Calculated properties

Ga_N in CN (space group #58) (site fraction 1/24) was studied in TM (remark: doubtful: it includes the strain energy of another functional's geometry), where its substitution energy equals 5.69 eV. Within hybrid DFT (HSE06), a (110) thin film of ordered W0.5Mo0.5Pt2 (t ≈ 8 Å, outermost Mo atoms replaced with Fe) is found to have a calculated band gap of 0.00 eV. LiW15 (space group #166) (closely spaced impurity pair) was studied in DFT (r2SCAN), where its density of states within about 0.4 eV of the Fermi level equals 0.459 states/eV per atom. MnIr5 (space group #65) was studied in PBEsol+DMFT, where its largest lasting moment of a d shell in the paramagnet equals 1.680 μB, its largest instantaneous moment of a d shell equals 2.599 μB and its mass enhancement of the quasiparticles equals 1.971. Na_Ba (12-fold site) in Ba3Ti4O9 (space group #166) (site fraction 1/6) was studied in hybrid DFT (HSE06), where its net spin moment of the cell equals 7 μB and its largest spin moment on one atom equals 0.735 μB. Si_C (7-fold site) in Ce2Ni5C3 (space group #127) (site fraction 1/12) was studied in DFT-PBEsol, where its substitution energy equals 1.36 eV. Mn substituting for Fe in FeCo2AlC (space group P2/m) (1 in 6) was studied in PBEsol+DMFT, where its largest lasting moment of a d shell in the paramagnet equals 1.384 μB and its largest instantaneous moment of a d shell equals 2.270 μB. the TaW4Mo (11-20) surface (space group #164) (11.2 Å thick) was studied in r2SCAN+D3(BJ)-ATM+SOC, where its work function equals 4.78 eV.